{"compound": "BiMg₂KCsSb", "space_group": "Aem2, #39", "method": "optPBE-vdW", "harmonic average of the effective mass of holes over crystal directions [m_e]": 0.461}
{"compound": "FeKF₆", "space_group": "R3̄, #148", "method": "PBEsol", "C44 [GPa]": 6.97, "maximum local spin moment [μ_B]": 2.299, "Hill-averaged Poisson ratio": 0.274, "aggregate compressional wave velocity V_P [km s⁻¹]": 2.980, "speed of sound (shear waves, polycrystal) [km s⁻¹]": 1.662, "elastic-constant Debye temperature T_D [K]": 229.4}
{"compound": "Cu₅Ag₂", "space_group": "I4/mmm, #139", "method": "PBEsol", "density of states N(E) averaged over approximately E_F ± 0.2 eV [states/eV per atom]": 0.297}
{"compound": "SnCu₆Rb₂Ge", "space_group": "R3m, #160", "method": "LDA", "remark": "doubtful: it includes the strain energy of another functional's geometry", "E_form [eV per atom]": 0.25}
{"compound": "Sn₃Rh₇", "space_group": "C2/m, #12", "system": "P = 9 GPa", "method": "r2SCAN", "density of states N(E) averaged over approximately E_F ± 0.2 eV [states/eV per atom]": 0.549}
{"compound": "Ta₃HfN₄", "space_group": "C2/m, #12", "method": "r2SCAN", "density of states N(E) averaged over approximately E_F ± 0.2 eV [states/eV per atom]": 0.275}
{"compound": "TaAgI₆", "space_group": "C2/m, #12", "method": "PET-OMat-S+D3(BJ) (machine-learned potential)", "E_form [eV per atom]": -0.64}
{"compound": "Ta₂TiZrN₄", "space_group": "Pmm2, #25", "system": "+2% isotropic strain within the (001) plane", "method": "LDA", "density of states N(E) averaged over approximately E_F ± 0.2 eV [states/eV per atom]": 0.364}
{"compound": "SnPbTe₂", "space_group": "Amm2, #38", "method": "r²SCAN+rVV10", "density [g cm⁻³]": 7.353, "average nearest-neighbor distance ⟨d_NN⟩ [Å]": 2.964, "unit-cell parameter a [Å]": 4.613, "b [Å]": 4.530, "unit-cell parameter c [Å]": 12.56, "mean first-shell distance at the Te site [Å]": 3.143}
{"compound": "GeSiO4", "space_group": "F-43m", "method": "SevenNet-l3i5 (machine-learned potential)", "remark": "without LO-TO splitting", "ω_max(Γ) [cm^-1]": 1111}
{"compound": "Ni₇Co₃", "space_group": "Amm2, #38", "system": "-1% strain applied along the [100] axis", "method": "PBEsol", "cell volume per atom [Å³ per atom]": 10.3}
{"compound": "MgIn₄S₃", "space_group": "P2/c, #13", "method": "r2SCAN", "Mg-site bond length averaged over the 6 nearest neighbours [Å]": 3.052}